| Formula | Symmetry | System | Functional | Result |
|---|---|---|---|---|
| RbLuTi2O6 | Amm2, #38 | - | DFT (PBE) | mean atomic volume 12.5 Å³/atom |
| KTa3O8 | Pmmn, #59 | - | HSEsol | theoretical Eg 4.61 eV |
| Ti3NbC4 | P-43m, #215 | ε_[110] = +1%, uniaxial | GFN1-xTB (tight binding) | total energy per atom referenced to zero strain 0.313 meV per atom; uniaxial stress (tension positive) 0.817 GPa |
| ScInAl2N4 | P3m1, #156 | - | DFT (PBEsol) | formation enthalpy -1.07 eV/atom |